Simulation summary

## MoF5 adsorbed on Mo(110) precovered with 7.1 F per nm², 1.12 nm² cell
r2SCAN+rVV10//rev-vdW-DF2 results
remark: a rough estimate, and no saddle; the path's top lies elsewhere
energy barrier for the molecule to penetrate the adlayer, relative to the gas phase: -0.16 eV

## Al(CH3CH(CH2)CH3)3 adsorbed on Al/Ni-terminated NiAl(110) precovered with 3.0 (Cp) per nm², 1.64 nm² cell
RPBE//rev-vdW-DF2 results
remark: a rough estimate, and no saddle; the path's top lies elsewhere
energy barrier for the molecule to penetrate the adlayer, relative to the gas phase: 3.59 eV

## Ru(tmm)(CO)3 adsorbed on Ru(0001) precovered with 3.1 tmm per nm², 1.59 nm² cell, tmm: trimethylenemethane
RPBE//rev-vdW-DF2 results
remark: a rough estimate, and no saddle; the path's top lies elsewhere
energy barrier for the molecule to penetrate the adlayer, relative to the gas phase: 3.63 eV

## H2 adsorbed on Cl-precovered Rh(111) with 7.0 Cl atoms per nm², 1.01 nm² cell
rev-vdW-DF2 results
remark: a rough estimate, and no saddle
energy barrier for the molecule to penetrate the adlayer, relative to the gas phase: 0.22 eV